Computed values

| Formula | Case | Theory | Remark | Result |
|---|---|---|---|---|
| solid Pd(C9H12F6NO2)2 (C9H12F6NO2 has SMILES COCCN=C(C)CC([O-])(C(F)(F)F)C(F)(F)F) | molecular crystal, space group P-1, 1 formula unit per primitive cell | PBE0-D4//rev-vdW-DF2 | the same calculation in rev-vdW-DF2 missed its lab check on differences between like compounds; melting and decomposition are ignored; this method overstates metal-organics' vapor pressures, on average over tenfold | log₁₀(P_sat/Pa) at 25 °C -3.9; log₁₀(P_sat/Pa) at 175 °C 3.8; log₁₀(P_sat/Pa) at 225 °C 5.3; log₁₀(P_sat/Pa) at 275 °C 6.5; temperature for a sublimation pressure of 1 Torr 404 K |
| solid Rh(acac)(C2H4)2 | 4 formula units per primitive unit cell of the Pnma molecular crystal | r²SCAN-D4//rev-vdW-DF2 | the same calculation in rev-vdW-DF2 missed its lab check on differences between like compounds; melting and decomposition are ignored; this method overstates metal-organics' vapor pressures, on average over tenfold | log₁₀(P_sat/Pa) at 25 °C -0.8; log₁₀(P_sat/Pa) at 50 °C 0.5; log₁₀(P_sat/Pa) at 100 °C 2.6; log₁₀(P_sat/Pa) at 150 °C 4.2; temperature for a sublimation pressure of 1 Torr 360 K |
| solid Pb(Me)4 | molecular crystal, space group Pa-3, 8 formula units per primitive cell | PBE0-D4//rev-vdW-DF2 | the same calculation in rev-vdW-DF2 missed its lab check on differences between like compounds; melting and decomposition are ignored; this method overstates metal-organics' vapor pressures, on average over tenfold; the crystal has an imaginary mode | log₁₀(P_sat/Pa) at -125 °C -3.2; log₁₀(P_sat/Pa) at -75 °C 1.3; log₁₀(P_sat/Pa) at -25 °C 4.0; log₁₀(P_sat/Pa) at 25 °C 5.7; temperature for a sublimation pressure of 1 Torr 211 K |
| solid As4O6 (SMILES O1[As]2O[As]3O[As]1O[As](O2)O3) | molecular crystal, space group Fd-3m, 2 formula units per primitive cell | r²SCAN-D4//rev-vdW-DF2 | the same calculation in rev-vdW-DF2 missed its lab check on differences between like compounds; melting and decomposition are ignored | log₁₀(P_sat/Pa) at 25 °C -6.6; log₁₀(P_sat/Pa) at 175 °C 0.5; log₁₀(P_sat/Pa) at 225 °C 2.0; log₁₀(P_sat/Pa) at 275 °C 3.1; temperature for a sublimation pressure of 1 Torr 505 K |
| solid Cu(C7H10F6NO)2 (C7H10F6NO has SMILES CNC(C)CC([O-])(C(F)(F)F)C(F)(F)F) | 2 formula units per primitive cell of the P2/c molecular crystal | r²SCAN+rVV10//rev-vdW-DF2 | the same calculation in rev-vdW-DF2 missed its lab check on differences between like compounds; melting and decomposition are ignored | log₁₀(P_sat/Pa) at 25 °C -6.9; log₁₀(P_sat/Pa) at 100 °C -2.2; log₁₀(P_sat/Pa) at 150 °C 0.0; log₁₀(P_sat/Pa) at 200 °C 1.7; temperature for a sublimation pressure of 1 Torr 489 K |
| solid Ga(acac)3 | molecular crystal, space group P21/c, 4 formula units per primitive cell, hypothetical packing copied from the Al analogue | PBE0-D4//rev-vdW-DF2 | the same calculation in rev-vdW-DF2 missed its lab check on differences between like compounds; melting and decomposition are ignored; this method overstates metal-organics' vapor pressures, on average over tenfold; a very soft mode may overstate the entropy and pressure | log₁₀(P_sat/Pa) at 25 °C -1.4; log₁₀(P_sat/Pa) at 75 °C 1.7; log₁₀(P_sat/Pa) at 125 °C 4.1; log₁₀(P_sat/Pa) at 175 °C 5.9; temperature for a sublimation pressure of 1 Torr 355 K |
| solid-phase IrF6 | 4 formula units per primitive unit cell of the Pnma molecular crystal | r²SCAN-D4//rev-vdW-DF2 | the same calculation in rev-vdW-DF2 missed its lab check on differences between like compounds; melting and decomposition are ignored | log₁₀(P_sat/Pa) at -150 °C -4.2; log₁₀(P_sat/Pa) at -100 °C 0.8; log₁₀(P_sat/Pa) at -50 °C 3.6; log₁₀(P_sat/Pa) at 25 °C 5.9; temperature for a sublimation pressure of 1 Torr 193 K |
| solid Al(C7H9N)Cl3 (C7H9N has SMILES Cc1cncc(C)c1) | molecular crystal, space group P-1, 2 formula units per primitive cell, hypothetical packing copied from the Ga analogue | r²SCAN-D4//rev-vdW-DF2 | the same calculation in rev-vdW-DF2 missed its lab check on differences between like compounds; melting and decomposition are ignored; this method overstates metal-organics' vapor pressures, on average over tenfold; a very soft mode may overstate the entropy and pressure | log₁₀(P_sat/Pa) at 25 °C -2.3; log₁₀(P_sat/Pa) at 100 °C 1.5; log₁₀(P_sat/Pa) at 150 °C 3.3; log₁₀(P_sat/Pa) at 200 °C 4.7; temperature for a sublimation pressure of 1 Torr 388 K |
| solid-phase CdCl2 | layered structure, space group R-3m, 1 formula unit per primitive cell | r²SCAN-D4//rev-vdW-DF2 | the same calculation in rev-vdW-DF2 missed its lab check on differences between like compounds; melting and decomposition are ignored | log₁₀(P_sat/Pa) at 25 °C -17.9; log₁₀(P_sat/Pa) at 400 °C -0.4; log₁₀(P_sat/Pa) at 450 °C 0.5; log₁₀(P_sat/Pa) at 500 °C 1.4; temperature for a sublimation pressure of 1 Torr 827 K |
| solid Al2(NEt2)2H4 | 2 formula units per primitive cell of the P21/c molecular crystal | rev-vdW-DF2 | this method missed its lab check on differences between like compounds; melting and decomposition are ignored; this method overstates metal-organics' vapor pressures, on average over tenfold; a very soft mode may overstate the entropy and pressure; this functional's sublimation energies depend on the pseudopotentials | log₁₀(P_sat/Pa) at 25 °C -0.8; log₁₀(P_sat/Pa) at 50 °C 0.4; log₁₀(P_sat/Pa) at 100 °C 2.5; log₁₀(P_sat/Pa) at 150 °C 4.0; temperature for a sublimation pressure of 1 Torr 364 K |
| solid Ga(PMe3)ClH2 | P21 molecular crystal, primitive cell of 2 formula units | rev-vdW-DF2 | this method missed its lab check on differences between like compounds; melting and decomposition are ignored; this method overstates metal-organics' vapor pressures, on average over tenfold; this functional's sublimation energies depend on the pseudopotentials | log₁₀(P_sat/Pa) at 25 °C -0.5; log₁₀(P_sat/Pa) at 75 °C 1.8; log₁₀(P_sat/Pa) at 125 °C 3.4; temperature for a sublimation pressure of 1 Torr 358 K |
| solid Mo(C4H6F3O)4O (C4H6F3O has SMILES CC(C)([O-])C(F)(F)F) | molecular crystal, space group P-1, hypothetical packing copied from the W analogue | rev-vdW-DF2 | this method missed its lab check on differences between like compounds; melting and decomposition are ignored; this method overstates metal-organics' vapor pressures, on average over tenfold; a very soft mode may overstate the entropy and pressure; this functional's sublimation energies depend on the pseudopotentials | log₁₀(P_sat/Pa) at 25 °C -3.5; log₁₀(P_sat/Pa) at 75 °C -0.5; log₁₀(P_sat/Pa) at 125 °C 1.8; log₁₀(P_sat/Pa) at 175 °C 3.5; temperature for a sublimation pressure of 1 Torr 407 K |
| solid Zr2(C8H13O3)2(OiPr)6 (C8H13O3 has SMILES CC([O-])=CC(=O)OC(C)(C)C) | 2 formula units per primitive cell of the P-1 molecular crystal | r²SCAN-D4//rev-vdW-DF2 | the same calculation in rev-vdW-DF2 missed its lab check on differences between like compounds; melting and decomposition are ignored; this method overstates metal-organics' vapor pressures, on average over tenfold; a very soft mode may overstate the entropy and pressure | log₁₀(P_sat/Pa) at 25 °C -4.6; log₁₀(P_sat/Pa) at 125 °C 2.2; log₁₀(P_sat/Pa) at 175 °C 4.4; log₁₀(P_sat/Pa) at 225 °C 6.2; temperature for a sublimation pressure of 1 Torr 397 K |
| solid Al(C2H6Te)Cl3 (C2H6Te has SMILES C[Te]C) | molecular crystal, space group Pbcm, 4 formula units per primitive cell | r²SCAN-D4//rev-vdW-DF2 | the same calculation in rev-vdW-DF2 missed its lab check on differences between like compounds; melting and decomposition are ignored; this method overstates metal-organics' vapor pressures, on average over tenfold | log₁₀(P_sat/Pa) at 25 °C 0.4; log₁₀(P_sat/Pa) at 50 °C 1.6; log₁₀(P_sat/Pa) at 100 °C 3.5; log₁₀(P_sat/Pa) at 150 °C 5.0; temperature for a sublimation pressure of 1 Torr 336 K |
| solid Cu(S2CNMe2)2 | 4 formula units per primitive cell of the C2/c molecular crystal | r²SCAN-D4//rev-vdW-DF2 | the same calculation in rev-vdW-DF2 missed its lab check on differences between like compounds; melting and decomposition are ignored; this method overstates metal-organics' vapor pressures, on average over tenfold; a very soft mode may overstate the entropy and pressure | log₁₀(P_sat/Pa) at 25 °C -6.9; log₁₀(P_sat/Pa) at 175 °C 1.4; log₁₀(P_sat/Pa) at 225 °C 3.0; log₁₀(P_sat/Pa) at 275 °C 4.3; temperature for a sublimation pressure of 1 Torr 470 K |
| solid-phase HfBr4 | molecular crystal, space group Pa-3, 8 formula units per primitive cell, hypothetical packing copied from the Ti analogue | rev-vdW-DF2 | this method missed its lab check on differences between like compounds; melting and decomposition are ignored; the real compound may be bridged, and far less volatile; this functional's sublimation energies depend on the pseudopotentials | log₁₀(P_sat/Pa) at -50 °C -0.2; log₁₀(P_sat/Pa) at 0 °C 2.3; log₁₀(P_sat/Pa) at 25 °C 3.3; log₁₀(P_sat/Pa) at 50 °C 4.0; temperature for a sublimation pressure of 1 Torr 268 K |
| solid Al(tmeda)H3 | 1D chain structure, P21/c, 4 f.u. per primitive cell | rev-vdW-DF2 | this method missed its lab check on differences between like compounds; melting and decomposition are ignored; this method overstates metal-organics' vapor pressures, on average over tenfold; this functional's sublimation energies depend on the pseudopotentials | log₁₀(P_sat/Pa) at 25 °C -3.2; log₁₀(P_sat/Pa) at 75 °C -0.3; log₁₀(P_sat/Pa) at 125 °C 1.8; log₁₀(P_sat/Pa) at 175 °C 3.4; temperature for a sublimation pressure of 1 Torr 408 K |
| solid-phase Au(PF3)Cl | 4 formula units per primitive unit cell of the Pnma molecular crystal | r²SCAN+rVV10//rev-vdW-DF2 | the same calculation in rev-vdW-DF2 missed its lab check on differences between like compounds; melting and decomposition are ignored | log₁₀(P_sat/Pa) at 0 °C -3.6; log₁₀(P_sat/Pa) at 25 °C -2.1; log₁₀(P_sat/Pa) at 50 °C -0.9; log₁₀(P_sat/Pa) at 100 °C 1.1; temperature for a sublimation pressure of 1 Torr 404 K |
| solid-phase Ti(C7H13BN)Cl3 | P21 molecular crystal, primitive cell of 2 formula units | r²SCAN-D4//rev-vdW-DF2 | the same calculation in rev-vdW-DF2 missed its lab check on differences between like compounds; melting and decomposition are ignored; this method overstates metal-organics' vapor pressures, on average over tenfold | log₁₀(P_sat/Pa) at 25 °C 1.1; log₁₀(P_sat/Pa) at 50 °C 2.3; log₁₀(P_sat/Pa) at 100 °C 4.1; log₁₀(P_sat/Pa) at 150 °C 5.5; temperature for a sublimation pressure of 1 Torr 320 K |
| solid Ga2(dmae)2(Me)4 | molecular crystal, space group Pna21, hypothetical packing copied from the In analogue | rev-vdW-DF2 | this method missed its lab check on differences between like compounds; melting and decomposition are ignored; this method overstates metal-organics' vapor pressures, on average over tenfold; this functional's sublimation energies depend on the pseudopotentials | log₁₀(P_sat/Pa) at 25 °C -1.4; log₁₀(P_sat/Pa) at 50 °C 0.0; log₁₀(P_sat/Pa) at 100 °C 2.3; log₁₀(P_sat/Pa) at 150 °C 4.0; temperature for a sublimation pressure of 1 Torr 370 K |
| solid-phase Al2(NiPr2)2H4 | 2 formula units per primitive cell of the C2/c molecular crystal | r²SCAN-D4//rev-vdW-DF2 | the same calculation in rev-vdW-DF2 missed its lab check on differences between like compounds; melting and decomposition are ignored; this method overstates metal-organics' vapor pressures, on average over tenfold; a very soft mode may overstate the entropy and pressure | log₁₀(P_sat/Pa) at 25 °C -1.8; log₁₀(P_sat/Pa) at 125 °C 2.8; log₁₀(P_sat/Pa) at 175 °C 4.3; log₁₀(P_sat/Pa) at 225 °C 5.4; temperature for a sublimation pressure of 1 Torr 380 K |
| solid Ir(C6H10)(C5H5) (C6H10 has SMILES C=C(C)C(=C)C) | molecular crystal, space group P21/c, 4 formula units per primitive cell, hypothetical packing copied from the Co analogue | PBE0-D4//rev-vdW-DF2 | the same calculation in rev-vdW-DF2 missed its lab check on differences between like compounds; melting and decomposition are ignored; this method overstates metal-organics' vapor pressures, on average over tenfold | log₁₀(P_sat/Pa) at 25 °C 1.2; log₁₀(P_sat/Pa) at 75 °C 3.2; log₁₀(P_sat/Pa) at 125 °C 4.7; temperature for a sublimation pressure of 1 Torr 319 K |
| solid Ga(dmap)2(Me) | 2 formula units per primitive cell of the P-1 molecular crystal | r²SCAN+rVV10//rev-vdW-DF2 | the same calculation in rev-vdW-DF2 missed its lab check on differences between like compounds; melting and decomposition are ignored | log₁₀(P_sat/Pa) at 25 °C -2.3; log₁₀(P_sat/Pa) at 50 °C -0.9; log₁₀(P_sat/Pa) at 100 °C 1.5; log₁₀(P_sat/Pa) at 150 °C 3.3; temperature for a sublimation pressure of 1 Torr 390 K |
| solid-phase Yb(C5H5)3 | P212121 molecular crystal, primitive cell of 4 formula units | r²SCAN-D4//rev-vdW-DF2 | the same calculation in rev-vdW-DF2 missed its lab check on differences between like compounds; melting and decomposition are ignored; this method overstates metal-organics' vapor pressures, on average over tenfold | log₁₀(P_sat/Pa) at 25 °C -2.3; log₁₀(P_sat/Pa) at 125 °C 2.1; log₁₀(P_sat/Pa) at 175 °C 3.6; log₁₀(P_sat/Pa) at 225 °C 4.8; temperature for a sublimation pressure of 1 Torr 398 K |